Computed values

Ti3Pt4Bi4 (I-42m); DFT (LDA) (remark: doubtful: the gap is so narrow that the bands may be inverted); mean electron effective mass: 0.39 electron masses
C5Cl2BrI2N (P21/c); r2SCAN+D3(BJ) (remark: doubtful); mean electron effective mass: 1.03 electron masses
ordered SrSe0.25Te0.75 (Cmmm), +1.2% [100] uniaxial strain; DFT-r2SCAN (remark: doubtful); mean electron effective mass: 0.36 electron masses
Li5PTe (P4/mmm); DFT-HSE06; mean electron effective mass: 0.40 electron masses
Cs4Ge2Cl4IBr3 (Amm2); rSCAN; mean electron effective mass: 0.29 electron masses
Rb2LaInO4 (P2/m); vdW-DF-cx; mean electron effective mass: 0.32 electron masses
MgCd3S2Se2 (R3m); DFT-r2SCAN; mean electron effective mass: 0.15 electron masses
C6H4N2O4 (P21/c), at 4.5 GPa; HISS; mean electron effective mass: 1.80 electron masses
KRb5Cu2Br4 (C2/m), lattice parameters set to KRb5Au2Br4 values; r2SCAN+SOC (remark: doubtful); mean electron effective mass: 0.77 electron masses
Cs2SrCdSb2 (P-4m2); MS2; mean electron effective mass: 0.15 electron masses
ordered Mg0.125Zn0.875O (Cm), ε_biax = +1.6% in the (100) plane; mBJ; mean electron effective mass: 0.35 electron masses
Na2SrSe2 (P-3m1), (11-20)-plane biaxial strain: +2%, cell clamped out of plane; PBEsol+D3(BJ); mean electron effective mass: 0.21 electron masses
Ta3N5 (Cmcm), +1% biaxial strain in the (100) plane; DFT-PBEsol; mean electron effective mass: 0.39 electron masses
Pb2AlNbO6 (Fm-3m), +2.4% strain along [110], no Poisson relaxation; DFT-HSE06 (remark: doubtful); mean electron effective mass: 0.30 electron masses
PbZn2O3 (Immm), at 10 GPa; r2SCAN+D3(BJ); mean electron effective mass: 0.93 electron masses
ordered Si0.5Sn0.5 (P3m1); DFT-HSE06; mean electron effective mass: 0.14 electron masses
Sn4H8N2S2 (C2/c); optB88-vdW; mean electron effective mass: 0.74 electron masses
C3H6O (P21/c), at 3 GPa; HSE06+D3(BJ); mean electron effective mass: 2.54 electron masses
palmierite-type Sr3V2O8, ε_biax = -1.5% in the (0001) plane; DFT-PBEsol; mean electron effective mass: 2.00 electron masses
CaAu2GeS2Se2 (C2), ε_biax = +2.4% in the (100) plane; HSE06+D3; mean electron effective mass: 0.31 electron masses
Cd2SSe (P3m1), +2.25% shear strain between [11-20] and [1-100]; DFT (LDA); mean electron effective mass: 0.07 electron masses
Cs3BiO4 (Imm2); mBJ; mean electron effective mass: 1.19 electron masses
ScAlBr6 (Fm-3m), on the lattice of ScGaBr6; DFT (LDA); mean electron effective mass: 0.56 electron masses
LaNiO6I (P312); DFT-r2SCAN; mean electron effective mass: 0.84 electron masses
LiCu3ZrTe4 (P-43m); DFT-PBEsol; mean electron effective mass: 0.89 electron masses
RbYO2 (R-3m); DFT-PBEsol; mean electron effective mass: 0.58 electron masses
CaNbVO6 (P-1), P-1 order with 67% unlike pairs; DFT-r2SCAN (remark: doubtful); mean electron effective mass: 2.03 electron masses
YOI (R-3m); r2SCAN+rVV10; mean electron effective mass: 1.24 electron masses
C2N2Te3 (Pnma); rVV10; mean electron effective mass: 0.64 electron masses
Na8SF6 (R-3), on the lattice of Ag8SF6; DFT-PBEsol; mean electron effective mass: 0.48 electron masses
tetragonal YNbO4 (I41/a), ε_biax = +2% in the (001) plane; r2SCAN-L; mean electron effective mass: 2.32 electron masses
Pb2Mg2SSe3 (P4mm), at 6 GPa; mTASK; mean electron effective mass: 0.31 electron masses